DFT results

We ran hybrid DFT (HSE06) on CuAl3In2Se8 in P-4 and found that its computed minimum direct band gap is 1.826 eV and its median photon energy hν for optical transitions is 6.363 eV.